HSE06 ΔSCF on r²SCAN+rVV10 geometries gives a surface Hf atom (bonded to 6 O, and to N of the adsorbate; 1.0 Å below the adsorbate-free surface's top heavy atom) beside reacted ZrCp(NMe2)3 (turned into C11H24N3Zr (with H from the slab, on Hf and O)) on hydroxylated monoclinic HfO2(001) surface (7.6 bridging OH/nm²) (surface coverage 0.95 nm⁻²) (remark: its lab check passed, but had no case like this; its calibration, in a metal, may not carry over; other products may be lower; less sure for a transition metal in a compound) a Hf 4f7/2 core ionization energy (relative to the vacuum level of the surface with no adsorbate, calibrated using one experimental peak) of 21.56 eV.